Simulation summary

At the r2SCAN level, an H atom (neighbours In at 1.73 Å (which has 5 O), In at 2.03 Å (5 O), Ga at 2.16 Å (5 O); nearest O at 2.41 and 2.46 Å) at an O vacancy with one H 4.2 Å away (charge 0; as H on metal; the missing O was bonded to 2 In and 1 Ga; the metals nearest to the vacant site are Ga at 1.9 Å, Zn at 1.9 Å, Zn at 2.3 Å, In at 3.1 Å and Ga at 3.8 Å) in amorphous InGaZnO_x (In/Ga/Zn molar ratio 1/3/2) (remark: not checked against measurements; a learned potential made the glass; this form is never the stable one in HSE06) shows a ¹H isotropic hyperfine coupling constant of 6.8 MHz, a ¹H hyperfine coupling tensor principal component (smallest in magnitude) of 6.0 MHz, a principal hyperfine parameter A_ii of ¹H (second largest in magnitude) of 6.1 MHz and a principal ¹H hyperfine coupling constant of greatest magnitude of 8.3 MHz.